We ran r²SCAN on HSE06 geometries on a defect pair of lithium substituting for aluminum and hafnium substituting for aluminum in AlN (charge +1, spin 1, about Cs symmetry, nucleus: Al with 4 N at 1.87 to 1.91 Å, 1.91 Å from the atom with the most spin, mean of 2 alike) (remark: the isotropic part lacks core polarization) and found that its ²⁷Al isotropic hyperfine coupling constant is -12.4 MHz and its ²⁷Al anisotropic hyperfine constant b (A∥ = a + 2b) is 0.64 MHz.
When a surface O atom (bonded to H and Hf, and to Si of the adsorbate; 0.2 Å above the adsorbate-free surface's top heavy atom) beside intact adsorbed SiH2 on hydroxylated (-111) surface of monoclinic HfO2 with 2.3 terminal and 2.3 bridging OH groups per nm² (coverage 0.76 per nm²) is calculated with PBEsol ΔSCF on r²SCAN+rVV10 geometries (remark: its lab check passed, but had no case like this), the O 1s binding energy (referenced to the vacuum level of the adsorbate-free surface, calibrated to one measured line) is 537.79 eV and the O 1s relative binding energy (substrate line set to zero) is 2.44 eV.
When AlCl adsorbed on Rh(100) is calculated with optB88-vdW//rev-vdW-DF2 (remark: the same calculation in rev-vdW-DF2 missed its lab check on binding energies), the adsorption free energy in the harmonic approximation at 200 °C and 10 Pa is -2.54 eV, the adsorption free energy in the harmonic approximation at 300 °C and 10 Pa is -2.30 eV and the adsorption free energy in the harmonic approximation at 400 °C and 10 Pa is -2.07 eV.
When ZrO2 + 12.5 at.% Ga (cation basis), orthorhombic Pbca, antipolar, with 3.12% of O sites empty to balance the dopant charge (clamped to the polar phase's (001) plane at 0% biaxial strain, in its own lowest orientation, one quasi-random Zr28Ga4O62 cell) is calculated with r²SCAN (remark: not checked against measurements), the min(apc, bpc, cpc) is 5.053 Å, the intermediate pseudo-cubic cell parameter is 5.054 Å and the longest edge of the pseudocubic cell is 5.283 Å.
We ran TASK on LiIr3 (space group Imm2, #44) (remark: not checked against measurements) and found that its resistivity–mean free path product for transport along a, constant-λ approximation is 5.50 ×10⁻¹⁶ Ω m², its ρλ along the b axis at constant λ is 11.1 ×10⁻¹⁶ Ω m², its ρλ along the c axis at constant λ is 8.58 ×10⁻¹⁶ Ω m² and its (ρ₀λ)_avg, average over transport directions, constant mean free path is 7.72 ×10⁻¹⁶ Ω m².
When a defect pair of a hydrogen interstitial and beryllium substituting for silicon in 4H-SiC (space group P63mc, #186) (4H polytype, charge 0, spin 1/2, on the quasi-cubic site of Si, about C1 symmetry, nucleus: C with 1 Be at 1.78 Å and 3 Si at 1.85 to 1.87 Å, 3.14 Å from the atom with the most spin) is calculated with PBEsol on HSE06 geometries, the ¹³C Fermi contact term a is 6.00 MHz, the ¹³C anisotropic hyperfine parameter b (A∥ = a + 2b) is 8.44 MHz and the spin density integrated over the atom's Voronoi cell is 0.080 electrons.
When He_i diffusion in IrSi (space group Pnma, #62) (on the way He takes a site of Si and pushes that atom out, at the highest saddle for diffusion in three dimensions, He next to 2 Si and 4 Ir, host Si displaced off the lattice sites) is calculated with r²SCAN, the Bader charge on He is -0.10 e and the V_Bader(He) is 4.3 Å3.
We ran LAK ΔSCF on r²SCAN geometries on an In atom (with a share of the trapped electrons; neighbours O at 2.14, 2.22, 2.27, 2.30 and 2.43 Å; nearest metal Zn at 2.68 Å; 1.85 Å from the defect) at an O vacancy (charge 0; the missing O was bonded to 1 In and 2 Zn; nearest metals Zn at 1.6 Å, Zn at 1.6 Å, In at 1.8 Å, In at 3.1 Å and In at 3.6 Å) in amorphous oxide of In and Zn in the atomic ratio 5:1 (remark: not checked against measurements; a learned potential made the glass) and found that its XPS chemical shift ΔEb of the In 3d level relative to its mean in the defect-free film is -0.22 eV.
We ran r²SCAN on an O atom (bonded to 1 Ga and 2 Zn; 3.01 Å from the defect) at interstitial H (charge -1; as a hydroxyl; nearest metals Zn at 2.6 Å, In at 2.7 Å, Ga at 2.8 Å, In at 2.9 Å and In at 2.9 Å) in amorphous In-Ga-Zn oxide (In:Ga:Zn = 5:1:6) (remark: not checked against measurements; a learned potential made the glass; it may ionize in a larger cell; metals trap two of the electrons, and in HSE06 such forms are almost never as stable as charge +1; without the cell's charged background, about 0.2 eV higher per unit of positive charge; with the core hole its sign may differ) and found that its initial-state O 1s binding energy relative to the average for oxygen in the defect-free film is -0.22 eV and its initial-state O 1s core-level shift (CLS) from the same atom's binding energy in the pristine structure is -0.08 eV.
We ran rev-vdW-DF2 on a MoCl5 adsorbate on Si-terminated Mo3Si(110) bearing 14.8 H atoms nm⁻² (1.35 nm² cell) (remark: this method missed its lab check on clean surfaces; the layer rearranges into a higher form than its reference, and a lower one may exist) and found that its Ead (negative = bound) is -3.21 eV.
When the band of the bend of OH bonded to Si (mixed with the Si-O stretch of OH bonded to Si; motion of the slab's own bonds; the lower in wavenumber of 2 such; one mode per cell) at the reacting site before the step O-SiMe3* + SiCl4 → O-SiCl3* + SiMe3Cl (earlier: SiMe3(NMe2) binds at O-H and loses NMe2 as HNMe2) on alpha-cristobalite SiO2 (101) surface carrying 4.9 × 10¹⁴ single silanols/cm² (1.6 nm² cell) is calculated with r²SCAN+rVV10, the relative contribution of the named vibration to the band is 39 %.
We ran rev-vdW-DF2 on the band of the O-H stretch of OH bonded to two Zn (one mode per cell) at the reacting site before the step O-H* + AlMe3 → O-AlMe2* + CH4 on amorphous InGaZnO4 surface model (OH coverage = 6.9 nm⁻²) (1.2 nm² cell) (remark: one small patch, and a learned potential made the glass) and found that its avg. bond length (stretching bonds) is 0.982 Å.
We ran RPBE on a defect pair of a missing zirconium atom and copper substituting for zirconium in cubic ZrN (in the lowest form on its migration path) (remark: not checked against measurements) and found that its P_min, lowest principal value of the elastic dipole tensor Pij (P > 0 for expansion) is -1.7 eV, its intermediate principal elastic dipole component (sign convention: positive = expansive) is -0.5 eV and its largest principal value of the elastic dipole tensor (positive for lattice expansion) is -0.3 eV.
We ran HSE on C on N's site next to P on Si's site in Si2N2O (space group Cmc21) (charge -1, spin 1/2, about C1 symmetry, nucleus: O with 1 Si at 1.63 Å and 1 P at 1.74 Å, 1.74 Å from the atom with the most spin) (remark: this charge is never the stable one) and found that its isotropic ¹⁷O hyperfine constant A_iso is -121 MHz, its axial component of the ¹⁷O hyperfine tensor, (A∥ − A_iso)/2 is -25.4 MHz, its e²qQ/h for ¹⁷O is -5.31 MHz, its asymmetry parameter of the electric-field-gradient (EFG) tensor is 0.79, its spin density integrated over the atom's Voronoi cell is 0.166 electrons and its s-orbital spin population in the atom's PAW sphere is 0.013 electrons.
When a C atom (in C3H7O; bonded to 3 H and C; one of 2 alike) of the adsorbed product of the step Ti(OiPr)4 → Ti(OiPr)3* + OiPr* on pristine wurtzite ZnO(10-10) (coverage 0.75 per nm²) is calculated with r²SCAN ΔSCF on r²SCAN+rVV10 geometries (remark: not checked against measurements; the product may have lower forms), the core-level C 1s binding-energy shift (relative to C bonded to 3 H and C in gaseous Ti(OiPr)4) is -0.31 eV, the initial-state part of the C 1s shift (relative to C bonded to 3 H and C in gaseous Ti(OiPr)4) is 0.63 eV and the final-state (screening) part of the C 1s shift (relative to C bonded to 3 H and C in gaseous Ti(OiPr)4) is -0.94 eV.
When the etch step *RuO3 + *Cl → RuO3Cl(g) (the Ru is an adatom, and takes Cl from the terrace) on (10-10) surface of ruthenium carrying 6.5 Cl per nm² on the terrace (0.92 nm² cell) is calculated with r²SCAN+rVV10 (remark: r2SCAN+rVV10's magnetism here may be an artefact; the open-shell product is less sure), the zero-point contribution to ΔE_rxn to the separated products is -0.03 eV.
We ran HSE06 ΔSCF on r²SCAN geometries on an In atom (with a share of the trapped electrons; neighbours O at 2.12, 2.15 and 2.20 Å; nearest metal Zn at 2.73 Å; 4.56 Å from the defect) at interstitial H (charge -1; as a hydroxyl; nearest metals Zn at 2.4 Å, Zn at 2.6 Å, Zn at 2.7 Å, Zn at 2.9 Å and Zn at 3.0 Å) in amorphous In-Zn oxide (In:Zn = 1:5) (remark: not checked against measurements; a learned potential made the glass; it may ionize in a larger cell; metals trap two of the electrons, and in HSE06 such forms are almost never as stable as charge +1; without the cell's charged background, about 0.2 eV higher per unit of positive charge) and found that its XPS chemical shift ΔEb of the In 3d level relative to its mean in the defect-free film is -1.11 eV.
We ran HSE06 on r²SCAN geometries on an O atom (bonded to 3 Ga at 1.84 to 1.93 Å) (the higher in coupling of 2 such) in amorphous form of Ga2O3 (defect-free, quenched sample 7) (remark: such values missed their lab check; a learned potential made the glass) and found that its oxygen-17 quadrupolar coupling C_Q is 5.77 MHz.
When a Ga atom (bonded to 3 N at 1.90 to 1.91 Å and 1 S at 2.25 Å; bonded to the added S; 1.5 Å into the GaN from the interface at the N face (000-1) of GaN) at an N dangling bond (backed by three Ga) with S in place of the N (charge 0; 0.4 Å into the GaN from the interface at the N face (000-1) of GaN) in a stack of SiO2/GaN structure with polar interfaces is calculated with HSE06 ΔSCF (remark: atoms' shifts narrowly missed their lab check; one small model of the interface), the defect-induced shift in the Ga 2p binding energy of the same atom is 0.04 eV.
We ran binary-encounter-Bethe (BEB) theory on G0W0 levels//ωB97X-D3(BJ) on gaseous CoCp(NH3) (name: ammine(cyclopentadienyl)cobalt) (remark: not checked against measurements) and found that its 8 eV total electron ionisation (EI) cross-section is 0.682 Å², its 10 eV total electron ionisation (EI) cross-section is 1.91 Å², its 12 eV total electron ionisation (EI) cross-section is 3.06 Å², its 15 eV total electron ionisation (EI) cross-section is 5.52 Å², its 20 eV total electron ionisation (EI) cross-section is 9.55 Å² and its 30 eV total electron ionisation (EI) cross-section is 15.6 Å².
We ran HSE06 on r²SCAN geometries on an O atom (bonded to 2 Ga and 1 Zn; 3.84 Å from the defect) at an O vacancy (charge 0; the missing O was bonded to 1 Ga and 2 Zn; nearest metals Ga at 1.5 Å, Zn at 1.5 Å, Zn at 1.9 Å, Ga at 3.0 Å and Zn at 3.3 Å) in amorphous oxide of Ga and Zn in the atomic ratio 1:2 (remark: such values missed their lab check; a learned potential made the glass) and found that its oxygen-17 quadrupolar coupling C_Q is 4.71 MHz.
We ran rev-vdW-DF2 on SiF4 adsorbed on Ir(100) (remark: this method missed its lab check) and found that its Ead (negative = bound) is -0.21 eV and its ΔEf (vs. HF(g), SiH4(g), H2(g)) is -5.36 eV.
When In_P near the Al2O3/In-terminated InP(001) interface (7.8 Å into the InP from interface 2, the lower cation-terminated (001) face of InP against Al2O3, at a site bonded to 4 In) is calculated with HISS (remark: one site in one model; includes a wider rearrangement of the stack; the same calculation in HSE06 missed its lab check), the disproportionation energy U_eff for 2 D^q → D^(q+1) + D^(q−1), q = +2 is 0.29 eV.
When C on O's site next to Mg on Al's site in alpha-Al2O3 (space group R-3c) (charge +1, atom: O with 1 C at 1.59 Å, 2 Al at 1.87 to 1.98 Å and 1 Mg at 2.04 Å, 1.6 Å from the defect) is calculated with HSE06 ΔSCF on r²SCAN geometries (remark: such values missed their lab check), the O 1s core-level shift relative to the perfect crystal is 1.51 eV.
We ran HSE06 on r²SCAN geometries on an O atom (bonded to 1 In and 3 Zn; to 1 In and 2 Zn without the defect; 2.97 Å from the defect) at interstitial H (charge -1; as a hydroxyl; nearest metals Ga at 2.4 Å, Ga at 2.7 Å, Ga at 2.7 Å, In at 2.7 Å and In at 2.8 Å) in amorphous In-Ga-Zn oxide (In:Ga:Zn = 1:3:2) (remark: such values missed their lab check; a learned potential made the glass; metals trap two of the electrons, and in HSE06 such forms are almost never as stable as charge +1) and found that its oxygen-17 quadrupolar coupling C_Q is -2.61 MHz.
We ran optB88-vdW//rev-vdW-DF2 on SiH3SiH2SiH2 adsorbed on Ni/Si-terminated NiSi(010) (axes b < a < c) (remark: the same calculation in rev-vdW-DF2 missed its lab check; an adsorbate has partly split) and found that its reaction energy of formation from gaseous SiH4 and gaseous H2 is -1.83 eV.
We ran rev-vdW-DF2 on Zr(CH3O)(CH3)(ads) → Zr(CH3O)(ads) + CH3(ads) on ZrSi2(021) (Si termination, axis order c < a < b) (remark: this method puts whole depositions too far uphill) and found that its reaction energy with each species adsorbed separately is -0.77 eV.
When gaseous GeHMeCl2 (name: dichloro(methyl)germane) is calculated with binary-encounter-Bethe (BEB) theory on G0W0 levels//ωB97X-D3(BJ) (remark: not checked against measurements), the 100 eV total electron ionisation (EI) cross-section is 12.9 Å², the 200 eV total electron ionisation (EI) cross-section is 9.86 Å², the 500 eV total electron ionisation (EI) cross-section is 5.59 Å² and the 1000 eV total electron ionisation (EI) cross-section is 3.34 Å².
We ran r²SCAN+rVV10 on the etch step (*N)2(*NH)Si(NH2) + HF(g) + NH3(g) → (*N)2SiF(NH2)···*NH2 + NH3(g) (HF adding across the Si-N back bond (to *NH), with NH3 as the proton's relay) on a-Si3N4 with 4.3 NH2/nm² and 4.3 NH/nm² (at the Si that starts bonded to N at 1.71, N at 1.71, N at 1.81 and N at 1.85 Å, 1.16 nm² cell) (remark: this method missed its lab check on barriers; a higher saddle may lie on the way; a lower path may exist; its edge-sharing tetrahedra may be unusually reactive; one patch of a glass that a learned potential made; one site of one small amorphous model; other bonds change too; the saddle covers only a later part of the step; the saddle covers only part of the step; the surface is metastable, as it has a lower form) and found that its transition-state energy relative to the adsorbed products is 2.91 eV.
When a bilayer of HfSSe (S-Hf-Se from the bottom) on GaSe midway between AbbA BaC and AbbA CbA stacking (sites lettered from the bottom, anions in capitals, strained to a common lattice) is calculated with optB86b-vdW (remark: not checked against measurements), the potential step (top vacuum minus bottom vacuum) is -67.7 mV.
We ran r²SCAN on an In atom (bonded to 5 O; to 6 O without the defect; 2.84 Å from the defect) at an O vacancy with one H 2.6 Å away (charge -1; as H on metal; the missing O was bonded to 3 In; the metals nearest to the vacant site are In at 1.7 Å, In at 1.8 Å, In at 2.3 Å, In at 3.1 Å and Ga at 3.4 Å) in a-In–Ga–Zn–O with cation ratio In:Ga:Zn = 2:1:1 (remark: such values missed their lab check, which had only other elements; a learned potential made the glass; it may ionize in a larger cell; metals trap two of the electrons, and in HSE06 such forms are almost never as stable as charge +1) and found that its C_Q(¹¹⁵In) is 250 MHz and its EFG tensor asymmetry is 0.23.
When Pt on Si's site near the interface of pseudomorphic Si0.75Ge0.25 on Si(001) (1.9 Å into the Si from interface 1, at a site bonded to 4 Si) is calculated with TASK (remark: one site in one model), the disproportionation energy U_eff for 2 D^q → D^(q+1) + D^(q−1), q = +1 is 0.19 eV, the disproportionation energy U_eff for 2 D^q → D^(q+1) + D^(q−1), q = 0 is 0.57 eV and the disproportionation energy U_eff for 2 D^q → D^(q+1) + D^(q−1), q = -1 is 0.37 eV.